First-principles data

formula, system, functional, remark, surface stress component parallel to the 5.21 Å lattice vector (positive = tensile) [N/m], "transverse surface stress (90° to the 5.21 Å cell axis, tensile > 0) [N/m]", "absolute off-diagonal component of the surface stress tensor, with one axis along the 5.21 Å cell edge [N/m]"
freestanding (100)-oriented monoclinic Hf0.5Zr0.5O2 (P21/c) thin film with a thickness of 12 cation layers, "Hf and Zr in alternate planes, bare", r2SCAN+rVV10, not checked against measurements, 0.78, -0.53, 0.01